Simulation summary

At the r²SCAN level, the (010) surface of monoclinic Nb4CN in P21/m (6.2 Å film) shows a density of electronic states g(E) within roughly 0.2 eV on either side of the Fermi level of 0.777 states/eV per atom.
At the BLYP level, a thin (001)-oriented layer of TaB (about 8 Å thick, with Nb for the outermost Ta) (remark: doubtful) shows a density of electronic states g(E) within roughly 0.2 eV on either side of the Fermi level of 0.285 states/eV per atom.
At the DFT-LDA level, a 2D slab of trigonal VTaSnS6 in P312 (2 layers) shows a density of electronic states g(E) within roughly 0.2 eV on either side of the Fermi level of 0.479 states/eV per atom, a spin polarisation of the electronic states near the Fermi level of 56.44 % and a maximum local spin moment of 0.879 Bohr magnetons.
According to PW91, the (010) surface of CoPt2Ni2 in Imm2 (7.2 Å film) has a density of electronic states g(E) within roughly 0.2 eV on either side of the Fermi level of 1.424 states/eV per atom, a spin polarisation of the electronic states near the Fermi level of -59.91 % and a maximum local spin moment of 1.930 Bohr magnetons.